compound, case, method, remark, result
MoF6 on β-Mo2N(001) with both Mo and N atoms in the terminating layer, -, RPBE//rev-vdW-DF2, the same calculation in rev-vdW-DF2 missed its lab check, "chemisorption or physisorption energy (negative if bound) -2.58 eV; formation energy relative to Mo(s), HF(g) and H2(g) -3.72 eV"
isolated W⁰–Hg⁰ atom pair, "lowest electronic state found, relative to the separate atoms", scalar-relativistic ωB97M-V, "not checked against measurements; lacks spin-orbit coupling, which matters here", interaction energy at a separation of 2 Å 5.066 eV; interaction energy at a separation of 2.2 Å 1.930 eV; interaction energy at a separation of 2.4 Å 0.464 eV; interaction energy at a separation of 2.6 Å -0.124 eV; interaction energy at a separation of 2.8 Å -0.305 eV
wurtzite Al0.83Sc0.17N with La on 12.5% of the cation sites, "stress-free, one quasi-random Al34Sc8La6N48 cell, single domain", r2SCAN meta-GGA, not checked against measurements, stress-form piezoelectric constant (e33) 2.03 C m⁻²; stress-form piezoelectric constant (e31) -0.59 C m⁻²; stress-form piezoelectric constant (e15) -0.45 C m⁻²; effective e31 of a clamped film -1.55 C m⁻²
aluminum adatom on titanium (0001), -, transition-state theory on RPBE with PBEsol's prefactor, the same calculation in r2SCAN+rVV10 missed its lab check on barriers, site-to-site jump frequency per path along the easiest direction at 25 °C 1.4e+11 s⁻¹